low-density amorphous InGaZnO4 (4.75 g/cm³), Zn atom (bonded to 4 O at 1.94 to 2.00 Å), pristine, quenched model 6 / HSE06 on r²SCAN geometries (remark: such values missed their lab check; a learned potential made the glass) / nuclear quadrupole coupling constant C_Q of ⁶⁷Zn: 10.3 MHz